Calculated properties

Task: estimate the DFT (r2SCAN) result for O vacancy with added N near the amorphous SiO2/amorphous InGaZnO4 interface (depth in a-SiO2 = 5.6 Å, relative to interface 1) (remark: one site in one model; a lower state of another sort isn't counted; not checked against measurements).
Answer: binding energy Eb referenced to an isolated N atom, positive for a bound state, with the defect charge unchanged at +2 0.69 eV, energy released on binding a free N atom, with the Fermi level at the valence-band maximum of amorphous InGaZnO4 0.69 eV, binding energy Eb referenced to an isolated N atom, positive for a bound state, for the Fermi level at the middle of the amorphous InGaZnO4 band gap 1.43 eV and binding energy of N relative to a free N atom (positive if bound), Fermi level at the CBM of amorphous InGaZnO4 2.94 eV